Calculated properties

According to AM05, tetragonal Pb$_{3}$SnRu$_{2}$O$_{9}$ [P4/mmm] has a density of states within about 0.4 eV of the Fermi energy of 0.432 states/eV per atom, a spin polarization ratio near the Fermi energy of -10.85 % and a maximum local spin moment of 1.086 μ_B.
According to LDA, trigonal Ge$_{2}$InSbTe$_{5}$ [P$\bar{3}$m1] (P-3m1 order with 33% unlike pairs) has a density of states within about 0.4 eV of the Fermi energy of 0.332 states/eV per atom and a total energy with respect to the P3m1-ordered phase of 1.602 meV atom⁻¹.
At the LDA level, monoclinic ordered Zr$_{0.25}$Ti$_{1.75}$N [Cm] (+2% biaxial strain in the (001) plane) shows a density of states within about 0.4 eV of the Fermi energy of 0.553 states/eV per atom.
At the GGA-PBE level, monoclinic NbTiSi$_{4}$ [C2/m] (+1.5% biaxial strain in the (001) plane, other dimensions held) shows a density of states within about 0.4 eV of the Fermi energy of 0.426 states/eV per atom.
According to r²SCAN, orthorhombic Pt$_{3}$CoNi$_{8}$ [Pmmm] has a density of states within about 0.4 eV of the Fermi energy of 1.064 states/eV per atom, a spin polarization ratio near the Fermi energy of -70.16 % and a maximum local spin moment of 2.045 μ_B.
According to GGA-PBEsol, tetragonal Cu$_{7}$MnAs$_{4}$ [P$\bar{4}$2m] (at 1 GPa) has a density of states within about 0.4 eV of the Fermi energy of 0.355 states/eV per atom, a spin polarization ratio near the Fermi energy of 26.42 % and a maximum local spin moment of 2.740 μ_B.
According to GGA-PBE, HfZr2CN2 [C2] (+2.4% uniaxial strain along [010]) has a density of states within about 0.4 eV of the Fermi energy of 0.276 states/eV per atom, a strain energy E$_{s}$ of 8.007 meV atom⁻¹ and a σ (uniaxial, tension positive) of 8.678 GPa.
At the LDA level, monoclinic ReMoO$_{5}$ [Cc] (remark: doubtful: the average over energy may be far from the value at the Fermi level itself, and can even change the other way) shows a density of states within about 0.4 eV of the Fermi energy of 0.360 states/eV per atom.
According to GGA-PBE, tetragonal ordered Ge$_{0.75}$Sn$_{0.25}$S$_{2}$ [P$\bar{4}$m2] (on the lattice of Hf3SnS8) has a density of states within about 0.4 eV of the Fermi energy of 0.403 states/eV per atom.
At the GGA-PBEsol level, rhombohedral LiMgZnMn$_{3}$O$_{8}$ [R3m] (-0.75% biaxial strain in the (0001) plane) shows a density of states within about 0.4 eV of the Fermi energy of 0.224 states/eV per atom, a spin polarization ratio near the Fermi energy of -84.82 %, a maximum local spin moment of 2.189 μ_B, a strain energy E$_{s}$ of 1.307 meV atom⁻¹ and a mean biaxial stress (tension positive) of -2.474 GPa.
Measurements on As (R-3m) find a Young's modulus of 75.8 GPa. At the PBE+D3 level, simple cubic arsenic shows a density of states within about 0.4 eV of the Fermi energy of 0.431 states/eV per atom, an isotropic shear modulus μ (Hill approximation) of 41.91 GPa, a Hill Young's modulus E$_{H}$ of 107.2 GPa, an elastic stiffness constant C$_{11}$ of 180.4 GPa, an elastic stiffness constant C$_{12}$ of 31.23 GPa and an elastic stiffness constant C$_{44}$ of 27.91 GPa.
According to GGA-PBEsol, orthorhombic Nb$_{4}$CN$_{3}$ [Pmm2] has a density of states within about 0.4 eV of the Fermi energy of 0.351 states/eV per atom and a total energy with respect to the Fmm2-ordered phase of -0.764 meV atom⁻¹.